1. tetragonal HfTe (P4/nmm): r2SCAN+rVV10 N_5d(E<sub>F</sub>) of Hf in states/(eV·Hf atom) 0.91, N_5s(E<sub>F</sub>) of Te in states/(eV·Te atom) 0.015, N_5p(E<sub>F</sub>) of Te in states/(eV·Te atom) 0.10
2. Zr2Ni6Rh (C2/m): DFT-r2SCAN N_4d(E<sub>F</sub>) of Zr in states/(eV·Zr atom) 0.65, N_3d(E<sub>F</sub>) of Ni in states/(eV·Ni atom) 0.86, N_4d(E<sub>F</sub>) of Rh in states/(eV·Rh atom) 0.81
3. cubic MgIrPtGa (F-43m): DFT-r2SCAN N_5d(E<sub>F</sub>) of Ir in states/(eV·Ir atom) 0.57, N_5d(E<sub>F</sub>) of Pt in states/(eV·Pt atom) 0.42, N_4s(E<sub>F</sub>) of Ga in states/(eV·Ga atom) 0.029, N_4p(E<sub>F</sub>) of Ga in states/(eV·Ga atom) 0.26
4. trigonal Rh<sub>3</sub>Sn<sub>2</sub> (P-3m1): DFT-r2SCAN N_4d(E<sub>F</sub>) of Rh in states/(eV·Rh atom) 0.36, N_5s(E<sub>F</sub>) of Sn in states/(eV·Sn atom) 0.029, N_5p(E<sub>F</sub>) of Sn in states/(eV·Sn atom) 0.092
5. tetragonal Sr<sub>2</sub>Sn<sub>3</sub> (P4/mbm): DFT-r2SCAN N_4d(E<sub>F</sub>) of Sr in states/(eV·Sr atom) 0.28, N_5s(E<sub>F</sub>) of Sn in states/(eV·Sn atom) 0.096, N_5p(E<sub>F</sub>) of Sn in states/(eV·Sn atom) 0.48
6. monoclinic Li<sub>3</sub>PuTi<sub>2</sub>Se<sub>6</sub> (C2/m): DFT-r2SCAN N_6d(E<sub>F</sub>) of Pu in states/(eV·Pu atom) 0.075, N_5f(E<sub>F</sub>) of Pu in states/(eV·Pu atom) 0.31, N_3d(E<sub>F</sub>) of Ti in states/(eV·Ti atom) 0.66, N_4p(E<sub>F</sub>) of Se in states/(eV·Se atom) 0.040
7. tetragonal CrAu<sub>8</sub> (I4/mmm): DFT-r2SCAN N_3d(E<sub>F</sub>) of Cr in states/(eV·Cr atom) 0.29, N_5d(E<sub>F</sub>) of Au in states/(eV·Au atom) 0.090
8. LaGa2Ge2 (I4/mmm): DFT-r2SCAN N_5d(E<sub>F</sub>) of La in states/(eV·La atom) 0.35, N_4f(E<sub>F</sub>) of La in states/(eV·La atom) 0.14, N_4s(E<sub>F</sub>) of Ga in states/(eV·Ga atom) 0.078, N_4p(E<sub>F</sub>) of Ga in states/(eV·Ga atom) 0.18, N_4s(E<sub>F</sub>) of Ge in states/(eV·Ge atom) 0.037, N_4p(E<sub>F</sub>) of Ge in states/(eV·Ge atom) 0.35
9. rhombohedral NbFe<sub>3</sub> (R-3m): DFT-r2SCAN N_4d(E<sub>F</sub>) of Nb in states/(eV·Nb atom) 1.39, N_3d(E<sub>F</sub>) of Fe in states/(eV·Fe atom) 0.78
10. orthorhombic MnTaTe<sub>5</sub> (Cmcm): r2SCAN+rVV10 N_3d(E<sub>F</sub>) of Mn in states/(eV·Mn atom) 0.16, N_5d(E<sub>F</sub>) of Ta in states/(eV·Ta atom) 0.17, N_5s(E<sub>F</sub>) of Te in states/(eV·Te atom) 0.007, N_5p(E<sub>F</sub>) of Te in states/(eV·Te atom) 0.19
11. cubic Cr<sub>4</sub>Al<sub>13</sub>Si<sub>4</sub> (F-43m): DFT-r2SCAN N_3d(E<sub>F</sub>) of Cr in states/(eV·Cr atom) 0.41, N_3p(E<sub>F</sub>) of Al in states/(eV·Al atom) 0.090, N_3p(E<sub>F</sub>) of Si in states/(eV·Si atom) 0.071
12. tetragonal BaNdMn<sub>2</sub>O<sub>6</sub> (P4/mmm): r2SCAN+U N_5d(E<sub>F</sub>) of Ba in states/(eV·Ba atom) 0.002, N_5d(E<sub>F</sub>) of Nd in states/(eV·Nd atom) 0.003, N_3d(E<sub>F</sub>) of Mn in states/(eV·Mn atom) 0.26, N_2p(E<sub>F</sub>) of O in states/(eV·O atom) 0.057